DFT results

1. Ac2Si3O9 in I23: DFT-r2SCAN formation energy -3.2 eV atom⁻¹
2. K3Li2Ti2F11 in Pmma: r2SCAN+U D_calc 3.15 g/cm^3, energy relative to competing phases 46 meV/atom